Calculated properties

compound	space group	system	method	Seebeck coefficient at 600 K (doping 1e+18 per cm³) [μV/K]	Seebeck coefficient at 600 K (doping 1e+19 per cm³) [μV/K]	Seebeck coefficient at 600 K (doping 1e+20 per cm³) [μV/K]	Seebeck coefficient at 600 K (doping 1e+21 per cm³) [μV/K]
BaSb3	C2/m	hole transport	HSE06 + SOC	4	4	8	13